Computed values

NbSnTe2SSe (Pm, No. 6)
functional: r2SCAN+D3(BJ)
average distance between each Te atom and its closest neighbour: 2.824 Å